Task: estimate the PBEsol result for tetragonal AgGaPt2 (P4/mmm).
Answer: elastic modulus C13 165.2 GPa, elastic modulus C33 236.8 GPa, elastic modulus C44 68.97 GPa, isotropic Poisson ratio (VRH) 0.361, polycrystalline longitudinal elastic wave velocity vl 4.150 km s⁻¹ and transverse acoustic velocity vT in polycrystalline form 1.933 km s⁻¹

Task: estimate the TM result for tetragonal LuMgNO (P4/mmm).
Answer: computed energy band gap 0.87 eV

Task: estimate the vdW-DF3-opt2 result for tetragonal HfO4Sn (I-4m2) (under biaxial strain of +0.8% in the (110) plane).
Answer: energy relative to the unstrained structure 0.906 meV per atom and direction-averaged in-plane stress σip (positive for tension) 1.345 GPa

Q: What does r²SCAN give for rhombohedral Be2CdS5Zn2 (R3m) (under biaxial strain of +2% in the (11-20) plane) (remark: without LO-TO splitting)?
A: The highest Γ-point phonon frequency is 611 cm⁻¹.